GGA-PBEsol gives orthorhombic LaAgHgGa2 (No. 22) a mean atomic volume of 21 Å³/atom.
LDA predicts that tetragonal LaBiO2Te (No. 107) has an electron effective mass m* of 0.17 m_e.
r2SCAN+D3(BJ)-ATM gives trigonal SrZrSO6 (No. 149) (remark: without LO-TO splitting) a maximum zone-center phonon frequency (no LO-TO splitting) of 757 cm-1.
GGA-PBEsol gives BeZn4Se5 (I-4) a bulk modulus B of 68 GPa.
r²SCAN gives tetragonal Ca2HfS4 (No. 139) a hole effective mass m_h* harmonically averaged over directions of 0.710 m_e.
GGA-PBEsol predicts that tetragonal AgCuAl2Se4 (No. 82) has an electron effective mass m* of 0.11 m_e.
vdW-DF3-opt2 predicts that orthorhombic MoNbNi (No. 46) has a near-Fermi-level density of states (DOS, window half-width ≈ 0.2 eV) of 0.987 states/eV per atom.
GGA-PBEsol gives hexagonal burnt lime (No. 194) a Γ-point frequency of the computational cell's topmost phonon branch of 520.9 cm-1.